DFT (r2SCAN) gives Ti6IrGa (Pm-3) a ΔEf of -0.47 eV/atom. DFT (r2SCAN) gives Tl2PbZrS4 (C2/c) a ΔEf of -1.06 eV/atom.